DFT results

Al₂Cu₃Ni₃ in Pmm2 / r2SCAN+rVV10 / density of states within about 0.2 eV of the Fermi level 0.470 states/eV per atom
GeTi2C2Sn in P3m1 / PBE / density of states within about 0.2 eV of the Fermi level 0.445 states/eV per atom
CdI2-type platinum diselenide / PBE+D3(BJ) / density of states within about 0.2 eV of the Fermi level 0.242 states/eV per atom
CrHfCN in P3m1 / r2SCAN / density of states within about 0.2 eV of the Fermi level 0.391 states/eV per atom / mean Fermi velocity 3.196 10⁵ m/s
layered TiLiO₂ in R3̄m / PBEsol / density of states within about 0.2 eV of the Fermi level 0.392 states/eV per atom / mean Fermi velocity 3.902 10⁵ m/s
Zr3TiN4 in P4/mmm, +1.5% biaxial strain in the (001) plane, other dimensions held / LDA (VWN) / density of states within about 0.2 eV of the Fermi level 0.390 states/eV per atom
TaGa in Cmmm / r2SCAN / density of states within about 0.2 eV of the Fermi level 0.355 states/eV per atom / mean Fermi velocity 6.107 10⁵ m/s
InMn₃O₆ in R3 / PBEsol (remark: not the ground state) / density of states within about 0.2 eV of the Fermi level 0.324 states/eV per atom / spin polarisation near the Fermi level 90.81 % / largest spin moment on one atom 3.840 μB